Computed values

amorphous In-Ga-Zn oxide (In:Ga:Zn = 1:2:1), O atom (bonded to 1 In, 1 Ga and 1 Zn; to 1 In and 2 Ga without the defect; 3.70 Å from the defect) at interstitial H (charge -1; as a hydroxyl; nearest metals Zn at 2.3 Å, Ga at 2.6 Å, In at 2.7 Å, In at 2.7 Å and In at 2.8 Å) | HSE06 on r2SCAN geometries (remark: such values missed their lab check; a learned potential made the glass; metals trap two of the electrons, and in HSE06 such forms are almost never as stable as charge +1; includes a lasting rearrangement of the glass) | quadrupole coupling C_Q of ¹⁷O: 5.79 MHz
a-In–Ga–Zn–O with cation ratio In:Ga:Zn = 2:3:1, Zn atom (bonded to 4 O; 3.25 Å from the defect) at an O vacancy holding one H (charge +1; as H on metal; the missing O was bonded to 3 In; nearest metals In at 2.0 Å, In at 2.1 Å, In at 2.4 Å, Ga at 3.1 Å and Zn at 3.3 Å) | LAK on r2SCAN geometries (remark: such values missed their lab check; a learned potential made the glass) | quadrupole coupling C_Q of ⁶⁷Zn: 26.8 MHz